Calculated properties

- monoclinic Pd6Pt2Mn [C2/m, #12]: DFT-PBEsol (remark: not the ground state) net magnetic moment μ 0.52 μ_B/atom
- Ni3Sn-type Pt3U (0001) surface, film thickness 9.9 Å: DFT-r2SCAN net magnetic moment μ 0.47 μ_B/atom
- rhombohedral Ni6Fe (10-11) surface [R-3, #148], film thickness 4.1 Å: DFT-PBEsol net magnetic moment μ 1.05 μ_B/atom
- rhombohedral NiPdF6 (10-10) surface [R-3, #148], film thickness 4.3 Å: DFT-r2SCAN (remark: doubtful) net magnetic moment μ 0.42 μ_B/atom
- Mn4Rh3AuSb4 [P-43m]: BEEF-vdW net magnetic moment μ 1.26 μ_B/atom
- rhombohedral UNa2I6 [R-3, #148]: r²SCAN+SOC net magnetic moment μ 0.21 μ_B/atom
- L21 InAu2Gd: DFT-HSE06 net magnetic moment μ 1.80 μ_B/atom
- Fe2Co3Pt4 [C2/m], (001) surface, 7.5 Å film: DFT (LDA) net magnetic moment μ 1.44 μ_B/atom
- tetragonal CoFe4Si (101) surface [P4/mmm, #123], film thickness 10.6 Å: DFT-r2SCAN net magnetic moment μ 2.02 μ_B/atom
- MoCo5 [P-62m]: r²SCAN+rVV10 (remark: doubtful) net magnetic moment μ 1.09 μ_B/atom
- cubic RuBa2NaO6 (110) surface [Fm-3m, #225], film thickness 5.8 Å: DFT-HSE06 net magnetic moment μ 0.10 μ_B/atom
- trigonal Ni2PdCo3 [P3m1, #156]: DFT-PBEsol net magnetic moment μ 1.11 μ_B/atom
- cubic Ru2MnAs (110) surface [Fm-3m, #225], film thickness 4.2 Å: DFT-PBEsol net magnetic moment μ 0.75 μ_B/atom
- rhombohedral CrSb3S8 [R-3m, #166]: vdW-DF-C09 net magnetic moment μ 0.12 μ_B/atom
- tetragonal Co3Fe5 (100) surface [I4/mmm, #139], film thickness 9.9 Å: HISS (remark: doubtful: the cells may be in different spin or electronic states, so their differences needn't come from the stated change) net magnetic moment μ 2.58 μ_B/atom
- trigonal Al3NiCoRh (11-20) surface [P3m1, #156], film thickness 6.1 Å: optB88-vdW net magnetic moment μ 0.00 μ_B/atom
- CuPd2Fe, (100) thin film, ~8 Å slab cut parallel to {110} of the tetragonal parent structure, with Zn occupying the outermost Cu sites: DFT-r2SCAN net magnetic moment μ 0.97 μ_B/atom
- triclinic Cu3Ni4Co [P1, #1]: DFT-HSE06 net magnetic moment μ 0.67 μ_B/atom
- tetragonal TiTa2O6 (001) surface [P42/mnm, #136], film thickness 17.8 Å: DFT-PBEsol net magnetic moment μ 0.09 μ_B/atom
- tetragonal Cu2MnMgS4 (100) surface [I-42m, #121], film thickness 5.3 Å: r²SCAN+rVV10 net magnetic moment μ 0.38 μ_B/atom
- cubic PuB12 [Fm-3m, #225]: DFT-r2SCAN net magnetic moment μ 0.34 μ_B/atom
- monoclinic CrLiGe2O6 [C2/c, #15]: DFT-r2SCAN net magnetic moment μ 0.30 μ_B/atom
- tetragonal MnPd3S4 [P42/m, #84]: BEEF-vdW net magnetic moment μ 0.52 μ_B/atom
- tetragonal NiPt2Mg (100) surface [I4/mmm, #139], film thickness 3.9 Å: DFT-PBEsol net magnetic moment μ 0.00 μ_B/atom
- B19 AuTi (100) surface [Pmma, #51], film thickness 4.6 Å: DFT-r2SCAN net magnetic moment μ 0.89 μ_B/atom
- orthorhombic Pd6Fe2V (010) surface [Fmmm, #69], film thickness 11.2 Å: MS0 (remark: doubtful) net magnetic moment μ 0.67 μ_B/atom
- PtNi6Zn2 [C2/m], (100) surface, 15.1 Å film: DFT-HSE06 net magnetic moment μ 0.56 μ_B/atom
- MnZn12 [Im-3]: DFT-r2SCAN net magnetic moment μ 0.27 μ_B/atom
- Mn2Co4Ga2C, (101) film, about 8 Å thick (on the ordered crystal's own axes), with Rh for the outermost Co: DFT-PBEsol net magnetic moment μ 0.73 μ_B/atom
- HfTiCu, (110) film, about 11 Å thick, with Pd for the outermost Cu: DFT-HSE06 net magnetic moment μ 0.24 μ_B/atom
- hexagonal Pd3V (0001) surface [P63/mmc, #194], film thickness 8.8 Å: DFT-HSE06 (remark: doubtful: the cells may be in different spin or electronic states, so their differences needn't come from the stated change) net magnetic moment μ 0.49 μ_B/atom
- tetragonal Ni2PdCo (110) surface [P4/mmm, #123], film thickness 9.1 Å: PBEsol+SOC net magnetic moment μ 0.88 μ_B/atom